DFT results

B2NSb (P3m1); r2SCAN meta-GGA; volume: 12 Å³/atom
TiSiO4 (F-43m); GW (G₀W₀@PBE); calculated band gap: 7.1 eV
RuCu3 (R-3m); PET-OMat-S (machine-learned potential); volume: 13 Å³/atom
WSiC2 (P63mc), -2% biaxial strain in the (11-20) plane; DFT (PBEsol); strain normal to the (11-20) plane: 1.542 %
NaBiO2 (R-3m); MACE-MPA-0 (machine-learned potential); elastic constant C44: 22.33 GPa; Poisson's ratio (Hill average): 0.282; longitudinal speed of sound in a polycrystal: 3.826 km/s; transverse speed of sound in a polycrystal: 2.107 km/s; elastic Debye temperature: 279.2 K
Sc3AlO6 (R3); DFT (PBE); calculated smallest direct gap: 4.404 eV
Pb2NbZrO6 (P4/mmm); LAK (remark: doubtful: it includes the strain energy of another functional's geometry); formation energy: -2.5 eV/atom
Bi2Te3 (R-3m); PBE+D3(BJ); calculated smallest direct gap: 0.224 eV [experimental value: smallest direct gap = 0.18 eV]
MoSi2-type Ti2Zn (I4/mmm); PET-MAD-S 1.6 (machine-learned potential) (remark: doubtful: it relaxed to a cell whose proportions differ from the given one's by over 8%); volume: 16 Å³/atom
Na2MoO4 (Cmcm), on the lattice of Na2CrO4; PET-OMat-S (machine-learned potential); lowest optical phonon at the zone centre (negative if imaginary): 29.41 cm⁻¹
MgZr2O5 (Cmcm); LDA+U; calculated band gap: 4.2 eV
BaSrZrTiO6 (Pmm2), -1.6% uniaxial strain along [001]; LAK; hole mass (harmonic mean over directions): 1.381 m_e
hcp La; DFT (PBE); lowest optical phonon at the zone centre (negative if imaginary): 34.42 cm⁻¹
vacancy-ordered double perovskite Cs2TeCl6 (Fm-3m); DFT-LDA; electron effective mass: 0.48 m_e
Sn2GeSiS8 (Pmmm); SevenNet-0 (machine-learned potential) (remark: doubtful: it relaxed to a cell whose proportions differ from the given one's by over 8%; without LO-TO splitting); highest zone-center phonon: 504 cm-1
YLu3Ni4Sb4 (P-43m), at 9 GPa; HSE03; calculated band gap: 0.3 eV